Within r2SCAN, MgNbGa2 (space group P4/mmm, no. 123) (at the lattice parameters of MgZrGa2) is found to have a lowest q = 0 optical phonon frequency ν_opt (minus sign if imaginary) of 126.6 cm^-1.
Ba3TiS4O (space group R3m, no. 160) was studied in PBEsol, where its lowest q = 0 optical phonon frequency ν_opt (minus sign if imaginary) equals 25.98 cm^-1, its ⟨ε∞⟩ equals 5.090, its direction-averaged n(0) equals 2.256 and its birefringence (ne − no) equals -0.192.
Within PBEsol, LaRu2SiAs (space group I4mm, no. 107) (at a pressure of 4 GPa) is found to have a lowest q = 0 optical phonon frequency ν_opt (minus sign if imaginary) of 126.6 cm^-1.
Within HSE06, ScSnTe (space group P4/nmm, no. 129) (+0.5% isotropic strain within the (001) plane) is found to have a lowest q = 0 optical phonon frequency ν_opt (minus sign if imaginary) of -25.94 cm^-1.
Within PBEsol, Na2CaPbBr6 (space group R3, no. 146) is found to have a lowest q = 0 optical phonon frequency ν_opt (minus sign if imaginary) of 42.36 cm^-1, a ⟨ε∞⟩ of 3.619, a direction-averaged n(0) of 1.902 and a birefringence (ne − no) of 0.001.
Ca2RhCuGa (space group Imm2, no. 44) (at a pressure of 0.5 GPa) was studied in PBEsol, where its lowest q = 0 optical phonon frequency ν_opt (minus sign if imaginary) equals 102.8 cm^-1.
NbRu3RhAl3 (space group Amm2, no. 38) was studied in MACE-MPA-0 (machine-learned potential), where its lowest q = 0 optical phonon frequency ν_opt (minus sign if imaginary) equals 136.5 cm^-1.
LiAg2SbS4 (space group I-4) (+0.5% uniaxial strain along [110]) was studied in PBEsol, where its lowest q = 0 optical phonon frequency ν_opt (minus sign if imaginary) equals 27.32 cm^-1.
LaInF6 (space group Fm-3m, no. 225) (+1% isotropic strain within the (001) plane) was studied in PBEsol, where its lowest q = 0 optical phonon frequency ν_opt (minus sign if imaginary) equals 42.54 cm^-1, its ⟨ε∞⟩ equals 2.074, its direction-averaged n(0) equals 1.440 and its birefringence (ne − no) equals -0.001.
Ba2H3Br (space group P-3m1, no. 164) was studied in BLYP, where its lowest q = 0 optical phonon frequency ν_opt (minus sign if imaginary) equals 62.47 cm^-1, its ⟨ε∞⟩ equals 3.907, its direction-averaged n(0) equals 1.977 and its birefringence (ne − no) equals -0.097.
Ni5Ge (space group C2/m, no. 12) was studied in r2SCAN, where its lowest q = 0 optical phonon frequency ν_opt (minus sign if imaginary) equals 145.1 cm^-1.
TiPt2Se4Te2 (space group P-3m1) was studied in r²SCAN+rVV10, where its lowest q = 0 optical phonon frequency ν_opt (minus sign if imaginary) equals 26.35 cm^-1.
Within HSE12s, VAl2 (space group Cmmm, no. 65) is found to have a lowest q = 0 optical phonon frequency ν_opt (minus sign if imaginary) of 221.8 cm^-1.
Hg4SSe3 (space group Cm) (on the lattice of Cd4SSe3) was studied in r2SCAN, where its lowest q = 0 optical phonon frequency ν_opt (minus sign if imaginary) equals 11.94 cm^-1.
Within PET-MAD-S 1.6 (machine-learned potential), ZrAl3-type Pd3In (space group I4/mmm, no. 139) (+1% isotropic strain within the (100) plane) is found to have a lowest q = 0 optical phonon frequency ν_opt (minus sign if imaginary) of 86.04 cm^-1.
Within Stillinger-Weber (force field), Cd3Zn2Te5 (space group Imm2) is found to have a lowest q = 0 optical phonon frequency ν_opt (minus sign if imaginary) of 46.10 cm^-1.